Simulation summary

Within DFT (r2SCAN), Cs₂AgHgBr₆ [#139] is found to have a ξ_clean (r²SCAN) of 343 nm, a defect-free London length λ_L with the r2SCAN functional of 145 nm, a λ_ep⟨(ħω)²⟩ with the r²SCAN functional of 49 meV² and a logarithmic average phonon frequency ω_log in r2SCAN of 7.0 meV. CsC₈ [#191] was studied in DFT (r2SCAN), where its ξ_clean (r²SCAN) equals 2865 nm, its defect-free London length λ_L with the r2SCAN functional equals 60 nm, its λ_ep⟨(ħω)²⟩ with the r²SCAN functional equals 5111 meV² and its logarithmic average phonon frequency ω_log in r2SCAN equals 43.2 meV.